Simulation summary

Formula, Case, Functional, Remark, Result
amorphous gallium zinc oxide (1:5 Ga:Zn) with one O replaced by F, "mean over sites, Fermi level at the conduction band minimum, against ½F2 and ½O2", r²SCAN, "a learned potential made the glass; not checked against measurements; some of its traps are shallow in r2SCAN, and may ionise in a larger cell", formation energy (charge -1) 0.40 eV
CH₃O adsorbed on Rh(111) with a precoverage of 3.0 CH₂CHCH₂ nm⁻², 1.01 nm² cell, r2SCAN+rVV10//rev-vdW-DF2, the same calculation in rev-vdW-DF2 missed its lab check on clean surfaces; the slab's lower magnetic state isn't used, "formation energy (against CH4(g), H2O(g) and H2(g)) 0.96 eV; change in adsorption energy from the clean surface (positive if weaker) 0.16 eV"
cyclo[CCCH(O)CHCHCH] adsorbed on Ru(10-11), -, r2SCAN+rVV10//rev-vdW-DF2, the same calculation in rev-vdW-DF2 missed its lab check, "formation energy (against H2O(g), CH4(g) and H2(g)) 6.21 eV"
H interstitial defect near the Al₂O₃–Al₀.₂₅Ga₀.₇₅N(0001) interface, "1.2 Å into the amorphous Al2O3 from interface 1, the Ga face, (0001), of Al0.25Ga0.75N against Al2O3, bonded to 1 O at charge +1, bonded to 1 Al at charge -1, Fermi level at the VBM of Al0.25Ga0.75N, against H2 molecules", r²SCAN, one site in one model; not checked against measurements, formation energy (charge +1) -1.68 eV
cyclo-CCCH₂CHCHCHCHCH₂ adsorbed on the Al/Ir-terminated IrAl(110) surface, -, rev-vdW-DF2, this method missed its lab check, formation energy (against CH4(g) and H2(g)) 7.36 eV
CCCHCHCCHO on Mo(111), -, optB88-vdW//rev-vdW-DF2, the same calculation in rev-vdW-DF2 missed its lab check, "formation energy (against CH4(g), H2O(g) and H2(g)) 4.57 eV"
Si-terminated PtSi(011) slab (axes b < a < c) carrying adsorbed SiCH₂CHCH₂, -, optB88-vdW//rev-vdW-DF2, the same calculation in rev-vdW-DF2 missed its lab check, "formation energy (against CH4(g), SiH4(g) and H2(g)) 1.69 eV"
N_O in amorphous In-Ga-Zn-O (In:Ga:Zn = 2:1:1), "at an O site originally bonded to In at 2.10 Å, In at 2.17 Å, In at 2.19 Å, In at 2.38 Å, Fermi level at the conduction band minimum, against ½N2 and ½O2", HSE06, "a learned potential made the glass; not checked against measurements, and a related check on crystals missed; a single hole may be bound too weakly; one site in one model", formation energy (charge 0) 4.68 eV